Task: estimate the harmonic transition-state theory on RPBE//rev-vdW-DF2 result for CH3OH* + O* -> CH3O* + OH* on Mo (321) (remark: no saddle was found on the path).
Answer: log10 of the site-normalized backward rate constant in s⁻¹ at unit coverages, 300 °C 2.6

Task: estimate the rev-vdW-DF2 result for the reaction Si2H6* → 2 SiH3* on Si-terminated hexagonal MoSi2(10-11) (remark: this method missed its lab check; the saddle is mainly another motion than the bond's breaking).
Answer: activation barrier relative to the adsorbed reactant 0.82 eV and transition-state energy relative to the gas-phase reactant 0.43 eV

Task: estimate the ωB97X-D3(BJ) result for gaseous SiCl3I⁺ (doublet, cation of: trichloroiodosilane).
Answer: E_ZPE 0.178 eV, lowest normal-mode frequency (harmonic) 63 cm-1 and highest vibrational frequency in the harmonic approximation 708 cm-1

Task: estimate the DD-r2SCAN result for a phosphorus substitutional on oxygen (P_O) in baddeleyite-type HfO2 (on O bonded to 4 Hf at 2.20 Å on average, magnetization 1 μB per cell at charge +4 and 0 μB per cell at charge +3) (remark: it has rearranged away from the named sites; one charge is never the lowest (negative U); such values missed their lab check).
Answer: E(q = +4, R_eq of q = +3) − E(q = +4, R_eq of q = +4) 0.98 eV, Huang–Rhys S of the final charge state +4 after a vertical transition at the geometry of charge state +3 26, effective phonon energy ħΩ in charge state +4, along the +4/+3 configuration coordinate 31 meV, E(q = +3, R_eq of q = +4) − E(q = +3, R_eq of q = +3) 1.00 eV, Huang–Rhys S of the final charge state +3 after a vertical transition at the geometry of charge state +4 27 and effective phonon energy ħΩ in charge state +3, along the +4/+3 configuration coordinate 30 meV

Task: estimate the HSE06 (partly with r2SCAN force constants) + T-matrix and Boltzmann transport result for the silicon interstitial (Si_i) in GaP (+2 charge state, excluding phonon scattering by free carriers) (remark: the same calculation in r2SCAN missed its lab check on dopants that give free carriers; the defect's scattering is probably a little low; from a small supercell, whose images affect the defect strongly).
Answer: defect concentration for a 10% reduction in lattice thermal conductivity at room temperature 6.9e+18 cm⁻³ and defect concentration for a 50% reduction in lattice thermal conductivity at room temperature 1.1e+20 cm⁻³

Task: estimate the transition-state theory on HSE06-D3(BJ)//r2SCAN+rVV10 with a ωB97M-V cluster correction result for the etch step (*Si)SiF3 + HF(g) + H2O(g) → *SiH + H2O(g) + SiF4(g) (HF breaking the last Si-Si back bond, with H2O as the proton's relay; once the site has reacted with 2 HF) on Si(111) capped by a monolayer of H, one on each topmost Si (1.15 nm² slab cell) (remark: r2SCAN+rVV10 missed its lab check on barriers; a lower path may exist).
Answer: log10 of the unimolecular rate constant in s⁻¹ at 25 °C, adsorbed state to transition state -7.3, log10 of the unimolecular rate constant in s⁻¹ at 250 °C, adsorbed state to transition state 1.2 and log10 of the unimolecular rate constant in s⁻¹ at 600 °C, adsorbed state to transition state 5.6

Task: estimate the r2SCAN+rVV10 on rescaled rev-vdW-DF2 geometries result for Si-terminated ZrSi2(021) with one Zr atom 1.1 Å below the surface replaced by Mo (axes c < a < b) (remark: the same calculation in rev-vdW-DF2 missed its lab check on pure metals).
Answer: formation energy of substitutional Mo on the Zr site (referenced to the elemental solids) 1.38 eV and ΔE_seg (this site minus the equivalent site at 4.6 Å depth) -0.62 eV

Task: estimate the r2SCAN+rVV10 result for vacancy-compensated Al-doped Pca2₁ Hf0.5Zr0.5O2, Al on 12.5% of cation sites and vacancies on 3.12% of O sites ((111)-oriented film at 0% biaxial strain, single Hf14Zr14Al4O62 special quasirandom structure) (remark: not checked against measurements; the polar phase is strongly distorted; a more distorted form of the stress-free polar phase is lower).
Answer: lattice constant a 5.227 Å, unit-cell parameter b 4.989 Å and unit-cell parameter c 5.038 Å